Simulation summary

Li<sub>5</sub>Mn<sub>2</sub>O<sub>2</sub>F<sub>8</sub> (P1) | r²SCAN+U | volume: 10.3 Å³/atom
CaCoGe2 (Cmcm) | DFT (r2SCAN) | magnetic moment: 0.00 μB/atom
Na3VO4 (Pmn21), no spin | r²SCAN+U | formation energy: -2.29 eV/atom [experimental value: Na3VO4 (phase not stated): formation enthalpy = -1768 kJ/mol (298 K)]
Ba<sub>3</sub>CdTiN<sub>4</sub> (P4/nmm), non-spin-polarized | DFT (r2SCAN) | density: 5.77 g/cm³ | cohesive energy: 4.36 eV/atom
Au<sub>4</sub>P<sub>2</sub>S<sub>6</sub> (P-1) | DFT (PBE) | formation energy: -0.13 eV/atom
Tl<sub>2</sub>AgSbSe<sub>4</sub> (R3m) | r²SCAN+rVV10 | bulk modulus: 54 GPa
Cu2AlBS4 (I-4) | hybrid DFT (HSE06) | volume: 16.4 Å³/atom
Rh<sub>4</sub>CuAl<sub>3</sub> (Im-3m) | DFT (r2SCAN) | density: 8.85 g/cm³ | energy above competing phases: -13 meV/atom | cohesive energy: 5.46 eV/atom | states at Fermi level: 0.45 per eV per atom